DFT results

Task: estimate the PET-OMat-S (machine-learned potential) result for tetragonal InRu$_{4}$Sc$_{5}$ (space group P4/mmm).
Answer: bulk elastic modulus 109 GPa

Q: What does SevenNet-l3i5 (machine-learned potential) give for tetragonal HfBa$_{2}$GeO$_{6}$ (space group P4/mmm)?
A: The bulk elastic modulus is 152 GPa.

Task: estimate the PET-OMat-S (machine-learned potential) result for Sn6In6P2N (space group C2/m).
Answer: bulk elastic modulus 39 GPa

Q: What does r²SCAN give for hexagonal Pt$_{6}$MoCr (space group P$\bar{6}$m2)?
A: The bulk elastic modulus is 259 GPa.

Task: estimate the HSE06 result for cubic GaTi$_{3}$C (space group Pm$\bar{3}$m).
Answer: bulk elastic modulus 173 GPa

Q: What does r²SCAN give for CoMoAs2 (space group P63/mmc)?
A: The bulk elastic modulus is 185 GPa.

Task: estimate the PET-MAD-S 1.6+D3(BJ) (machine-learned potential) result for monoclinic C$_{10}$Br$_{8}$ (space group P2$_{1}$/c).
Answer: bulk elastic modulus 11 GPa

Task: estimate the SevenNet-l3i5 (machine-learned potential) result for orthorhombic IrCo$_{5}$Mo$_{2}$ (space group Amm2).
Answer: bulk elastic modulus 264 GPa